CrNaK2F6 (Fm-3m) by PBEsol+DMFT => largest long-lived d-shell local moment in the paramagnetic state 2.924 Bohr magnetons, largest equal-time local magnetic moment of any d shell 3.007 Bohr magnetons